Calculated properties

DFT-PBEsol run on orthorhombic GaSrSb in Pnma finished: Debye temperature from elastic wave velocities = 199.8 K